Computed values

r²SCAN run on Ti11Se4 (space group C2/m, #12) finished: vibrational free energy (50 K) = 38 meV/atom, vibrational free energy (100 K) = 36 meV/atom, vibrational free energy (200 K) = 22 meV/atom, vibrational free energy (298 K) = -2 meV/atom, vibrational free energy (600 K) = -117 meV/atom, vibrational free energy (1000 K) = -329 meV/atom